Computed values

HSE06+D3 gives C4H10N2O4 (P212121) (-0.5% biaxial strain parallel to (001)) a longest H–X distance (X = first-shell neighbor) of 1.093 Å.

GGA-PBEsol gives intermetallic Ir2AlGa (Fm-3m) an enthalpy of formation of -0.65 eV atom⁻¹.